First-principles data

| compound | case | method | shortest bond length from Ni to the ligand's carbonyl O [Å] | longest bond length from Ni to the ligand's carbonyl O [Å] | bond length from Ni to water [Å] |
|---|---|---|---|---|---|
| aqueous [Ni(C5H7O2)2(H2O)2] | octahedral, triplet, ligand bound by 4 carbonyl O; ligand, in any protonation state: acetylacetonate | B3LYP-D4/C-PCM with no outer waters | 2.018 | 2.029 | 2.168 |